Calculations on HfO8Ti3 in Imm2 with r2SCAN meta-GGA (remark: doubtful: it includes the strain energy of another functional's geometry) yield an energy relative to the Cmmm ordering of -0.272 meV atom⁻¹. Calculations on W2TeO9 in Cm with DFT-LDA (remark: doubtful: it includes the strain energy of another functional's geometry) yield an energy relative to the Cmmm ordering of -13.73 meV atom⁻¹. With DFT-LDA, we obtain for MoTa in I4_1/amd (remark: doubtful: it includes the strain energy of another functional's geometry) an energy relative to the Cmmm ordering of 4.417 meV atom⁻¹. Calculations on TaW in R-3m with DFT-LDA (remark: doubtful: it includes the strain energy of another functional's geometry) yield an energy relative to the Cmmm ordering of -7.523 meV atom⁻¹. With HSE06 hybrid DFT, we obtain for Ge3O8Si in Immm (remark: doubtful: it includes the strain energy of another functional's geometry) an energy relative to the Cmmm ordering of 3.938 meV atom⁻¹. With PBE+D3, we obtain for O8Si3Sn in Imm2 (remark: doubtful: it includes the strain energy of another functional's geometry) an energy relative to the Cmmm ordering of 5.737 meV atom⁻¹. With PBE+D3(BJ), we obtain for MgO2Zn in C2/m an energy relative to the Cmmm ordering of -1.547 meV atom⁻¹. Calculations on NbTi in I4_1/amd with PET-MAD-S 1.6 (machine-learned potential) yield an energy relative to the Cmmm ordering of 2.862 meV atom⁻¹. Calculations on LaN4Sc3 in Cmmm (P-1 atomic arrangement) with DFT (PBE) yield an energy relative to the Cmmm ordering of 0.000 meV atom⁻¹. Calculations on In2N4ScY in Imma (ordered Imma structure with 46% unlike-atom pairs) with MACE-MPA-0 (machine-learned potential) yield an energy relative to the Cmmm ordering of 4.749 meV atom⁻¹. With MACE-MPA-0 (machine-learned potential), we obtain for VW in Pm-3m an energy relative to the Cmmm ordering of -5.924 meV atom⁻¹. With SevenNet-0 (machine-learned potential), we obtain for F4Na3Rb in Cmmm (ordered Imma structure with 42% unlike-atom pairs) an energy relative to the Cmmm ordering of 0.000 meV atom⁻¹.